Computed values

With r²SCAN, we obtain for Ni₃Ru₂Pt₄ (C2/m) a sizes of spin moments (with spin-orbit coupling, Ni) of 0.72 μB, a sizes of spin moments (with spin-orbit coupling, Ru) of 0.88 μB, a sizes of spin moments (with spin-orbit coupling, Pt) of 0.16 μB and a net spin moment (with spin-orbit coupling) of 4.42 μB per formula unit.